Calculated properties

## Y2ScIn2 (P4/mbm, #127), (101) face, 7.6 Å film
r²SCAN+D3(BJ) results
surface energy: 1.45 J/m2

## Ni2AuAgSn4 (C2/m, #12), (010) face, 8.2 Å film
DFT (LDA) results
remark: doubtful: it includes the strain energy of another functional's geometry
surface energy: 1.33 J/m2

## BaAlSiF (P4/nmm, #129), (100) face, 16.8 Å film
r²SCAN+D4+SOC results
surface energy: 0.82 J/m2

## RhNi3 (P63/mmc, #194), (0001) face, 8.2 Å film
DFT (PBEsol) results
surface energy: 2.18 J/m2

## MnFe3Ni2 (C2/m, #12), (001) face, 15.6 Å film
MACE-MPA-0 (machine-learned potential) results
surface energy: 2.57 J/m2

## Hf8Sn (I4/mmm, #139), (100) face, 14.2 Å film
hybrid DFT (HSE06) results
remark: doubtful: it includes the strain energy of another functional's geometry
surface energy: 2.13 J/m2

## LiTl2TiCl6 (P-3m1, #164), (10-10) face, 17.8 Å film
MS-PBEl results
remark: doubtful: it includes the strain energy of another functional's geometry
surface energy: 0.03 J/m2

## beta-MoGe2 (I4/mmm), (100) surface, 4.9 Å film
SevenNet-l3i5 (machine-learned potential) results
surface energy: 1.20 J/m2